BAlAsSb (space group Cm) | PBEsol | density 4.730 g/cm³ | mean distance to the nearest neighbour 2.250 Å | lattice constant a 13.10 Å | lattice constant b 3.833 Å | lattice constant c 6.652 Å | β of the conventional cell 99.75 °